(110) slab in vacuum with 10 cation layers cleaved from bulk rock-salt ZnO (space group Fm-3m), 2×2 cell, with 3 HF taken up on each face per 51 Å² cell by r2SCAN+rVV10 (remark: not checked against measurements) -> avg. bond length of surface F (CN = 2) 1.97 Å, average net atomic charge (Bader) of surface fluorine with 2 cation neighbors -0.77 e, avg. bond length of surface F (CN = 4) 2.15 Å, average net atomic charge (Bader) of surface fluorine with 4 cation neighbors -0.79 e, avg. bond length of surface O (CN = 4) 1.97 Å, average net atomic charge (Bader) of surface oxygen with 4 cation neighbors -1.26 e